Sr$_{2}$MnMoN$_{4}$ (space group Pmmn); DFT-r2SCAN (remark: elastically unstable); D$_{calc}$ 4.99 g/cc
Pt2Ge3 (space group P63/mmc); DFT-r2SCAN (remark: elastically unstable); D$_{calc}$ 11.4 g/cc
CsCuCl$_{3}$ (space group C2/m); r2SCAN+rVV10; D$_{calc}$ 3.85 g/cc
monoclinic RuCu3F8 (space group #5); DFT-r2SCAN; D$_{calc}$ 4.64 g/cc